With r2SCAN+D3(BJ), we obtain for PbHg2I6 [R3m] (remark: doubtful: it includes the strain energy of another functional's geometry) an E_form of -0.68 eV/atom.

With r2SCAN, we obtain for 3R beta-CuCNS [R3m] (remark: doubtful: it includes the strain energy of another functional's geometry) an E_form of 0.11 eV/atom.

Calculations on In5BN6 [P31m] with PET-OMat-S (machine-learned potential) yield an E_form of -0.01 eV/atom.

Calculations on In2GaAl3Sb6 [Cm] with LDA (remark: doubtful: it includes the strain energy of another functional's geometry) yield an E_form of -0.10 eV/atom.

Calculations on HfNbAlC [P-6m2] (P-6m2 site ordering, fraction of unlike pairs = 33%) with RPBE (remark: doubtful: it includes the strain energy of another functional's geometry) yield an E_form of -0.66 eV/atom.

Calculations on Ag2CuIn [I-4m2] with MACE-MPA-0 (machine-learned potential) yield an E_form of 0.02 eV/atom.

With r2SCAN, we obtain for Sn2WSiO8 [R3m] an E_form of -1.92 eV/atom.

With MACE-MPA-0 (machine-learned potential), we obtain for Zn3Au3GaSb [R3m] an E_form of -0.06 eV/atom.

With PBE, we obtain for Pb3ZnS4 [R-3m] an E_form of -0.48 eV/atom.

Calculations on Sr2MoMnO6 [P4/mmm] with LDA yield an E_form of -2.78 eV/atom.

Calculations on CuC2N2S2 [P-1] with PBE+D3(BJ) yield an E_form of 0.23 eV/atom.

With PET-OMat-S (machine-learned potential), we obtain for SnGeSe2 [P4/mmm] an E_form of -0.29 eV/atom.

With WC, we obtain for ZrS2 [Fm-3m] (remark: doubtful: it includes the strain energy of another functional's geometry) an E_form of -1.36 eV/atom. Experimentally, ZrS2 (P-3m1) has a formation enthalpy of -138 kcal/mol, or -1.99 eV/atom (298 K).

With MACE-MPA-0 (machine-learned potential), we obtain for ScInN2 [Cm] an E_form of -0.82 eV/atom.

With PBE, we obtain for Cs2AgInBr3Cl3 [Cmcm] (remark: doubtful: it includes the strain energy of another functional's geometry) an E_form of -1.42 eV/atom.

With PET-MAD-S 1.6 (machine-learned potential), we obtain for AgHgAsS3 [Cc] an E_form of -0.22 eV/atom.